DFT results

[r2SCAN with HSE06 band edges] hafnium zirconate (space group P21), Mg incorporated on the Zr sublattice, ordered alloy, under the most favorable growth conditions for the defect, Δμ_Mg = -4.85 eV and Δμ_Zr = -9.04 eV relative to the elemental phases (remark: not checked against measurements): E_f(q = 0, EF = E_VBM) = 3.08 eV, E_f(q = -1, EF = E_VBM) = 4.45 eV, E_f(q = -2, EF = E_VBM) = 5.58 eV, E_form (EF at midgap) = -0.13 eV
[r2SCAN with HSE06 band edges] rutile MgF2 (space group P42/mnm), Ge on Mg's site, in the growth that favours it most, with chemical potentials relative to the elements of 0 eV for Ge and -4.7 eV for Mg (remark: an unsure finite-size correction; not checked against measurements): E_f(q = +2, EF = E_VBM) = -7.10 eV
[r2SCAN with HSE06 band edges] IGZO (space group R3m), W incorporated on the Ga sublattice, dopant-favourable growth limit, (Δμ_W, Δμ_Ga) = (-0.36, -0.8) eV with respect to the elements (remark: not checked against measurements): E_f(q = +2, EF = E_VBM) = -3.61 eV
[r2SCAN with HSE06 band edges + a hydrogenic model with r2SCAN's band mass] zinc-blende GeSi (space group F-43m), Be on Ge's site, in the growth that favours it most, with chemical potentials relative to the elements of 0 eV for Be and 0 eV for Ge (remark: not checked against measurements): E_f(q = 0, EF = E_VBM) = 2.33 eV, E_f(q = -1, EF = E_VBM) = 2.37 eV
[r2SCAN with HSE06 band edges] CaF2 (space group Fm-3m), interstitial Ti, in the growth that favours it most, with chemical potentials relative to the elements of 0 eV for Ti (remark: a lower state may be missing; not checked against measurements): E_f(q = +1, EF = E_VBM) = -2.13 eV, E_f(q = 0, EF = E_VBM) = 6.32 eV
[r2SCAN with HSE06 band edges] cubic strontium titanium trioxide, Hf incorporated on the Sr sublattice, dopant-favourable growth limit, (Δμ_Hf, Δμ_Sr) = (-2.05, -2.26) eV with respect to the elements (remark: not checked against measurements): E_f(q = +2, EF = E_VBM) = -5.21 eV, E_form (EF at midgap) = -1.88 eV
[r2SCAN with HSE06 band edges] orthorhombic tritantalum pentanitride, Ti incorporated on the Ta sublattice, Wyckoff position 4c, coordinated by 6 N at 2.08 Å on average, μ_Ti = -3.09 eV and μ_Ta = -1.68 eV referenced to the elemental phases (remark: not checked against measurements): E_f(q = +3, EF = E_VBM) = -0.51 eV, E_f(q = +2, EF = E_VBM) = 0.57 eV, E_f(q = +1, EF = E_VBM) = 1.92 eV, E_f(q = -1, EF = E_VBM) = 2.88 eV, E_form (EF at midgap) = 1.74 eV
[r2SCAN with HSE06 band edges] zircon-type ZrSiO4, La incorporated on the Si sublattice, dopant-favourable growth limit, (Δμ_La, Δμ_Si) = (-8.22, -7.11) eV with respect to the elements (remark: not converged with the cell's size; an unsure finite-size correction; not checked against measurements): E_f(q = +3, EF = E_VBM) = 3.21 eV
[r2SCAN with HSE06 band edges] yttrium aluminum garnet (Y3Al5O12), Ru incorporated on the Al sublattice, substitutional 16a site bonded to 6 O, mean bond length at the site 1.92 Å, chemical-potential limit that minimises the formation energy, μ_Ru − μ_Ru(elemental) = 0 eV, μ_Al − μ_Al(elemental) = -5.65 eV (remark: the defect may not keep this charge in a larger cell; an unsure finite-size correction; not checked against measurements): E_f(q = +3, EF = E_VBM) = -3.38 eV
[HSE06 hybrid DFT] rutile tin(IV) oxide, Ni incorporated on the Sn sublattice, chemical potentials referenced to the elemental phases (remark: a hybrid suits this metal reservoir poorly; not checked against measurements): E_f(q = -2, EF = E_VBM) = 7.82 eV
[r2SCAN with HSE06 band edges + a polaron self-interaction correction] cubic gallium monoarsenide, Sr incorporated on the Ga sublattice, dopant-favourable growth limit, (Δμ_Sr, Δμ_Ga) = (-2.41, -0.72) eV with respect to the elements (remark: not converged with the cell's size; not checked against measurements): E_f(q = 0, EF = E_VBM) = 2.87 eV
[r2SCAN with HSE06 band edges + a hydrogenic model with r2SCAN's band mass] Al3YN4 (space group Cm), S incorporated on the N sublattice, ordered alloy, lattice site 2a, coordination shell Al ×4 at avg. 2.02 Å, best-case growth for forming this defect, Δμ(S) = -3.52 eV, Δμ(N) = -2.89 eV w.r.t. the pure elements (remark: the host itself is unstable; the chemical potentials are unsure; not converged with the cell's size; not checked against measurements): E_f(q = 0, EF = E_VBM) = 1.27 eV
[r2SCAN with HSE06 band edges] cubic gallium monophosphide, Cr incorporated on the Ga sublattice, dopant-favourable growth limit, (Δμ_Cr, Δμ_Ga) = (-0.21, -0.2) eV with respect to the elements (remark: not checked against measurements): E_f(q = +1, EF = E_VBM) = 0.94 eV, E_f(q = 0, EF = E_VBM) = 1.41 eV, E_f(q = -1, EF = E_VBM) = 2.62 eV, E_f(q = -2, EF = E_VBM) = 4.60 eV, E_form (EF at midgap) = 1.41 eV
[r2SCAN with HSE06 band edges] GeSi3 (space group P-4m2), Ni incorporated on the Ge sublattice, ordered alloy, under the most favorable growth conditions for the defect, Δμ_Ni = -1.05 eV and Δμ_Ge = 0 eV relative to the elemental phases (remark: not checked against measurements): E_f(q = 0, EF = E_VBM) = 2.63 eV, E_f(q = -1, EF = E_VBM) = 3.30 eV, E_f(q = -2, EF = E_VBM) = 4.35 eV, E_f(q = -3, EF = E_VBM) = 6.04 eV, E_form (EF at midgap) = 2.63 eV
[r2SCAN with HSE06 band edges] B-diniobium pentoxide (space group C2/c), Ta interstitial, growth conditions chosen to minimise the dopant's formation energy, Ta chemical potential -2.84 eV referenced to the element (remark: a lower state may be missing; an unsure finite-size correction; the guest may have taken a host atom's site; not checked against measurements): E_f(q = +5, EF = E_VBM) = -15.48 eV, E_form (EF at midgap) = -5.33 eV
[r2SCAN with HSE06 band edges] zincite (zinc monoxide), Li interstitial, growth conditions chosen to minimise the dopant's formation energy, Li chemical potential -1.38 eV referenced to the element (remark: a lower state may be missing; not checked against measurements): E_f(q = +1, EF = E_VBM) = -1.56 eV, E_form (EF at midgap) = -0.29 eV